Crystal	Space group	Functional	Remark	Result
Cs3NbSe3Te	R3m	DD-r2SCANH	-	computed energy band gap 3.6 eV
tetragonal LaCu2BiO2Se2	P4mm	r2SCAN+D3(BJ)	doubtful	ε(0) 42